1. Nb2TaGe (space group I-4, No. 82): DFT (r2SCAN) unscreened Drude plasma energy 1.52 eV, smallest principal Drude plasma energy ħω_p 1.28 eV, lowest volume plasmon energy E_p 20.29 eV, solar absorptance α_s (opaque) 41 %, VLT (10 nm film) 20 %, spectral extent of optical hyperbolicity 0.00 eV
2. Ca2Pd4Ga3Ge (space group P-4m2): DFT (r2SCAN) unscreened Drude plasma energy 4.66 eV, smallest principal Drude plasma energy ħω_p 3.81 eV, lowest volume plasmon energy E_p 12.88 eV, Q_LSP (−ε′/ε″) at 633 nm 1.3, solar absorptance α_s (opaque) 28 %, VLT (10 nm film) 38 %
3. Nb2TaGe6 (space group C222, No. 21): DFT (r2SCAN) unscreened Drude plasma energy 3.54 eV, smallest principal Drude plasma energy ħω_p 3.35 eV, lowest volume plasmon energy E_p 19.48 eV, solar absorptance α_s (opaque) 45 %, VLT (10 nm film) 12 %, spectral extent of optical hyperbolicity 0.00 eV
4. Sc5CP2 (space group Pbam, No. 55): DFT (r2SCAN) unscreened Drude plasma energy 2.21 eV, smallest principal Drude plasma energy ħω_p 1.57 eV, lowest volume plasmon energy E_p 16.95 eV, solar absorptance α_s (opaque) 56 %, VLT (10 nm film) 49 %, spectral extent of optical hyperbolicity 0.00 eV
5. Cu3Zr3O (space group Fd-3m, No. 227): DFT (r2SCAN) unscreened Drude plasma energy 2.36 eV, lowest volume plasmon energy E_p 14.97 eV, Q_LSP (−ε′/ε″) at 633 nm 0.27, solar absorptance α_s (opaque) 40 %, VLT (10 nm film) 30 %, ⟨ε_2^inter⟩ (800–2500 nm) 48
6. AuSc4C2Sb (space group P-6m2, No. 187): DFT (r2SCAN) unscreened Drude plasma energy 3.89 eV, smallest principal Drude plasma energy ħω_p 1.17 eV, lowest volume plasmon energy E_p 12.98 eV, solar absorptance α_s (opaque) 49 %, VLT (10 nm film) 26 %, spectral extent of optical hyperbolicity 0.00 eV
7. Ga3PdRu2 (space group P4/mmm, No. 123): DFT (r2SCAN) unscreened Drude plasma energy 5.29 eV, smallest principal Drude plasma energy ħω_p 3.76 eV, lowest volume plasmon energy E_p 19.48 eV, solar absorptance α_s (opaque) 45 %, VLT (10 nm film) 32 %, spectral extent of optical hyperbolicity 0.00 eV
8. RuB4 (space group Pmmn): DFT (r2SCAN) unscreened Drude plasma energy 2.59 eV, smallest principal Drude plasma energy ħω_p 1.85 eV, solar absorptance α_s (opaque) 60 %, VLT (10 nm film) 31 %, spectral extent of optical hyperbolicity 0.33 eV, ⟨ε_2^inter⟩ (800–2500 nm) 3.3